DFT results

[PET-OMAD-S (machine-learned potential)] Mg₂ZnS₃ (Immm), neutral Mg vacancy (V_Mg), supercell size: 30 atoms, reference: pure elements: formation energy = 4.57 eV